Calculated properties

[r2SCAN] Ba5Al5Sn in P-6m2, No. 187, bismuth at the tin position (Bi_Sn), 1 in every 4 substituted: N(E) within ~0.4 eV of EF = 0.339 states/eV per atom